wurtzite AlN (P63mc), Re on Al's site, charge -1, spin 5/2, about C3v symmetry, nucleus: Al with 4 N at 1.85 to 1.90 Å, 3.02 Å from the atom with the most spin, mean of 9 alike
functional: HSE06 hybrid DFT
e²qQ/h of ²⁷Al: -3.84 MHz
electric field gradient asymmetry parameter: 0.50
net unpaired spin inside the atomic Voronoi polyhedron: 0.043 electrons
s-projected spin magnetization within the atom's PAW sphere: 0.002 electrons
PAW-sphere p spin population of the atom: 0.005 electrons
atomic d spin population ρd (PAW sphere): 0.007 electrons